Computed values

- Mo8Ni (#139): HSE06 hybrid DFT volume 14.9 Å³/atom
- LiSeAsS (#8), (100)-plane biaxial strain: +0.5%: SCAN energy relative to the unstrained cell 0.132 meV/atom, mean in-plane stress, positive in tension 0.449 GPa
- IrCu4Al5 (#12): MACE-MPA-0 (machine-learned potential) shear modulus (Hill average) 69.44 GPa, Young's modulus (Hill average) 177.2 GPa, Poisson's ratio (Hill average) 0.276, longitudinal speed of sound in a polycrystal 5.773 km/s, transverse speed of sound in a polycrystal 3.211 km/s, elastic Debye temperature 438.3 K
- Y2ZnPtO6 (#12): DFT (PBEsol) calculated smallest direct gap 1.891 eV
- Ta3W2Si3 (#44): r2SCAN meta-GGA energy of formation -0.03 eV/atom
- BiSF (#129), at the lattice parameters of YSF: PET-OMAD-S+D3(BJ) (machine-learned potential) elastic constant C44 51.13 GPa, Poisson's ratio (Hill average) 0.342, longitudinal speed of sound in a polycrystal 5.229 km/s, transverse speed of sound in a polycrystal 2.565 km/s, elastic Debye temperature 345.2 K
- Cr2InC (P63/mmc): PBEsol+SOC net moment 0.31 μB/atom
- ZrGe (Pnma), -1.5% biaxial strain in the (001) plane: DFT (PBEsol) density of states within about 0.2 eV of the Fermi level 0.227 states/eV per atom, energy relative to the unstrained cell 7.912 meV/atom, mean in-plane stress, positive in tension -4.543 GPa
- Bi6O8Se (R-3), on the lattice of Bi6O8S: evGW0@r2SCAN calculated band gap 2.71 eV
- TiPdSi (#62): r2SCAN meta-GGA bulk modulus 178 GPa
- Nb3B4 (Immm): MS2 density of states within about 0.2 eV of the Fermi level 0.292 states/eV per atom
- C15H26O3S (#1), pressure: 1 GPa: rVV10 (remark: doubtful: the cell may not be fully relaxed) hole mass (harmonic mean over directions) 4.069 m_e